DFT results

cubic perovskite ZrBaO3 by r²SCAN → conduction-band effective mass 0.51 mₑ
Nb2TiWO8 (No. 6), [001] axis strained uniaxially by -0.5% by PBEsol → density of states within about 0.4 eV of the Fermi energy 0.474 states/eV per atom, strain energy 0.149 meV/atom, uniaxial stress (tension positive) -0.724 GPa